Calculated properties

r2SCAN gives Re2Mn3Si in P63/mmc a mass density of 12.60 g/cm^3, an E_coh of 5.06 eV atom⁻¹ and a density of states at the Fermi level of 0.50 per eV per atom.
r²SCAN+rVV10 gives NaAgI2 in P4/mmm, no. 123 a mass density of 5.36 g/cm^3, an energy above the lowest-energy combination of other phases of 27 meV atom⁻¹ and an E_coh of 2.65 eV atom⁻¹.
r2SCAN predicts that Nb2B2C in P-3m1, no. 164 has a mass density of 7.26 g/cm^3, an energy above the lowest-energy combination of other phases of 22 meV atom⁻¹, an E_coh of 7.28 eV atom⁻¹ and a density of states at the Fermi level of 0.30 per eV per atom.
r2SCAN gives CoRu3Sb9Te3 in R3, no. 146 a mass density of 7.69 g/cm^3, an energy above the lowest-energy combination of other phases of 10 meV atom⁻¹ and an E_coh of 3.59 eV atom⁻¹.
r2SCAN predicts that Al7O3(PO4)5 in C2, no. 5 has a mass density of 2.63 g/cm^3 and an energy above the lowest-energy combination of other phases of 37 meV atom⁻¹.
r2SCAN gives SrBi2Ta2O9 in I4/mmm, no. 139 a mass density of 8.93 g/cm^3, an energy above the lowest-energy combination of other phases of 21 meV atom⁻¹ and an E_coh of 6.00 eV atom⁻¹. When SrBi2Ta2O9 (Cmc21) is measured, the density is 8.801 g/cm³ (from XRD lattice parameters).
r2SCAN predicts that hexagonal OsB (ISPIN = 1) has a mass density of 16.18 g/cm^3, an E_coh of 7.36 eV atom⁻¹ and a density of states at the Fermi level of 0.237 per eV per atom.
r2SCAN gives CaAlO(BO3) in Pccn, no. 56 a mass density of 2.61 g/cm^3, an energy above the lowest-energy combination of other phases of 10 meV atom⁻¹ and an E_coh of 6.46 eV atom⁻¹.